First-principles data

MgScWO4 (Imma, orthorhombic) | HISS | volume per atom 11.2 Å³ per atom
Ag2MgSiO4 (C2/m) | PBEsol | volume per atom 11.1 Å³ per atom
LaYAuGe (Amm2, orthorhombic) | mBEEF | volume per atom 25.6 Å³ per atom
ordered GaP0.4As0.6 (I-4m2, tetragonal) | optB86b-vdW | volume per atom 22.1 Å³ per atom
CsRbK2BeAs2 (R3m, rhombohedral) | PBEsol | volume per atom 36.7 Å³ per atom
GeAl2ZrO6 (P-3m1) | TM | volume per atom 11.3 Å³ per atom
LaInF6 (Fm-3m, cubic), biaxial ε∥ = +1%, (001) plane | WC | volume per atom 21.6 Å³ per atom
ordered In0.75Ga0.25As0.75Sb0.25 (Pm, monoclinic), +1.5% axial strain in the [001] direction | PBEsol | volume per atom 28.5 Å³ per atom
Nb2TaV3 (R-3m, rhombohedral) | SevenNet-0 (machine-learned potential) | volume per atom 16.2 Å³ per atom
HgBe3S2Se2 (Cmm2, orthorhombic) | HISS | volume per atom 18.2 Å³ per atom
Co2AlSi2 (P-3m1, trigonal) | PBEsol | volume per atom 12.0 Å³ per atom
Ga2Te3 (Imm2, orthorhombic) | PBEsol | volume per atom 30.6 Å³ per atom